Simulation summary

Q: What does r2SCAN give for CdGaPSe in R3m?
A: The volume is 24 Å³ per atom.